DFT results

PET-OMat-S (machine-learned potential) predicts that Mo<sub>3</sub>Ni (Pm-3m) has a v<sub>L</sub> (polycrystal) of 5.309 km s⁻¹, a shear sound speed (polycrystalline) of 2.156 km s⁻¹ and a Debye temperature Θ<sub>D</sub> from the average sound velocity of 298.3 K.